Computed values

Task: estimate the r2SCAN result for the Σ3 (111) twin boundary in B20 CoSi.
Answer: shortest Co-Co distance 2.59 Å, shortest Co-Si distance 2.22 Å and shortest Si-Si distance 2.55 Å

Q: What does r2SCAN give for the Σ83 (119)[1-10] symmetric tilt grain boundary in fluorite CoSi2 (remark: a lower structure may exist)?
A: The shortest Co-Co distance is 2.47 Å, the shortest Co-Si distance is 2.17 Å and the shortest Si-Si distance is 2.29 Å.